Computed values

* a free-standing (111) film of 3 cation layers cut from polar orthorhombic (Pca21) HfO2, polar axis c, 1×2 cell, with 1 × (O²⁻ added on the positive face and O²⁻ taken off on the negative face) per 90 Å² cell: r2SCAN+rVV10 (remark: not checked against measurements; the k-mesh can miss a band edge) E_vac − E_CBM(bulk) at the positive polar face 2.51 eV, electron affinity (EA) based on the bulk conduction band edge, on the face with negative polarisation charge 2.30 eV
* t-phase ZrO₂ (space group P42/nmc) with 3.12 cation% La and 3.12 cation% Nb, zero stress, one Zr₃₀LaNbO₆₄ special quasirandom structure (SQS): r2SCAN+rVV10 mean Z* of La 4.26 e, mean Z* of Zr 5.46 e, mean Z* of Nb 6.02 e, mean Z* of O -2.72 e
* gaseous Ga(Me-amd), name: (N,N'-dimethylacetamidinato)gallium: ωB97X-D3(BJ) shortest center-to-ligand Ga-N distance 2.120 Å, longest Ga–N distance from the central atom to a ligand 2.129 Å, angle between two Ga–N bonds 62 °
* amorphous SiO₂ with a surface Si-CH₃ density of 4.1 nm⁻², O atom (in O4Ru; bonded to Ru, and to Si of the surface) of reacted RuO4 (turned into CH3O4Ru (with CH3 from the slab, on Si)), adsorbate coverage of 0.69 per nm²: r2SCAN on r2SCAN+rVV10 geometries (remark: one small patch, and a learned potential made the glass; other products may be lower) ground-state partial charge on O from Bader analysis -1.25 e, Bader charge on core-ionised O, counting the hole's positive charge -0.76 e, change in adsorbate Bader electron population from the ground state to the core-hole state (overestimates electron transfer) 0.23
* 4H-SiC (P63mc), B on Si's site, 4H polytype, charge 0, spin 1/2, on the hexagonal site of Si, about Cs symmetry, nucleus: C with 1 B at 1.65 Å and 3 Si at 1.91 to 1.92 Å, 3.12 Å from the atom with the most spin, mean of 2 alike: HSE06 smallest-magnitude principal value of the ¹³C hyperfine tensor 3.47 MHz, middle principal component of the carbon-13 HFC tensor (ordered by magnitude) 3.74 MHz, largest-magnitude principal value of the ¹³C hyperfine tensor 16.8 MHz, part of the ¹³C hyperfine constant a_iso due to core-electron spin polarization -4.64 MHz
* decomposition of chemisorbed or physisorbed CH₃CH to surface-bound CH₂CH and H on Al/Ni-terminated NiAl(110): optB88-vdW//rev-vdW-DF2 (remark: the same calculation in rev-vdW-DF2 missed its lab check) activation energy from the adsorbed reactant 0.66 eV
* diamond cubic silicon (Fd-3m, #227), hydrogen at an interstitial site adjacent to carbon at a substitutional site (Hᵢ–C_Si), q = -1: r²SCAN (remark: such values missed their lab check; one k-point can split like atoms by about 0.3 eV; the frozen core may make Si's shifts 10 to 20% too large) Si 2p binding-energy shift from the defect-free crystal in the initial-state approximation (average of 2 atoms 6.0 Å from the defect center) -0.35 eV
* amorphous InGaZnO4 of low density (5.53 g/cm³), O atom (bonded to 2 In and 1 Ga; 3.57 Å from the defect) at interstitial H (charge -1; as a hydroxyl; nearest metals Ga at 2.4 Å, In at 2.6 Å, In at 2.7 Å, Ga at 2.7 Å and Ga at 2.9 Å): r²SCAN (remark: such values missed their lab check; a learned potential made the glass; metals trap two of the electrons, and in HSE06 such forms are almost never as stable as charge +1) oxygen-17 quadrupolar coupling C_Q 3.36 MHz, quadrupolar asymmetry parameter η_Q 0.35
* wurtzite GaN (P63mc), interstitial Ni, charge +2, 2 unpaired electrons, no free-carrier scattering, 1e20 defects/cm³: r2SCAN + T-matrix and Boltzmann transport (remark: this method missed its lab check on dopants that give free carriers; the defect's scattering is probably a little low; leaves out scattering by the defect's spin or reorientation) 300 K lattice thermal conductivity k_⊥c 121 W/(m K), lattice thermal conductivity along the c axis at 300 K 114 W/(m K)
* gas-phase reaction Ti(tBu)(NMe2)3 → Ti(NMe2)3 + tBu: a collision-limit estimate on r2SCAN-D4//PBE0-D3(BJ) (remark: not checked against measurements) upper-bound log10 k(p→∞) at 200 °C, with k in s⁻¹ -2.5, upper-bound log10 k(p→∞) at 300 °C, with k in s⁻¹ 1.4, upper-bound log10 k(p→∞) at 400 °C, with k in s⁻¹ 4.2
* sinoite (disilicon dinitride oxide), hydrogen at an interstitial site adjacent to a fluorine dopant on an oxygen site (Hᵢ–F_O), q = -2: r²SCAN (remark: such values missed their lab check) N 1s initial-state CLS (binding-energy scale, perfect-crystal reference) of one atom at a distance of 3.7 Å from the defect centre -1.39 eV, O 1s initial-state CLS (binding-energy scale, perfect-crystal reference) of one atom at a distance of 3.9 Å from the defect centre -1.14 eV
* In-Ga-Zn oxide (amorphous, 3:1:2 metal atomic ratio), In atom (bonded to 6 O; to 5 O without the defect; 2.68 Å from the defect) at interstitial H (charge -1; as a hydroxyl; nearest metals Zn at 2.4 Å, Zn at 2.4 Å, In at 2.6 Å, In at 2.7 Å and In at 2.9 Å): r²SCAN (remark: such values missed their lab check, which had only other elements; a learned potential made the glass; the structure isn't a minimum in HSE06; it may ionize in a larger cell; metals trap two of the electrons, and in HSE06 such forms are almost never as stable as charge +1; includes a lasting rearrangement of the glass) ¹¹⁵In C_Q -159 MHz, quadrupolar asymmetry parameter η_Q 0.35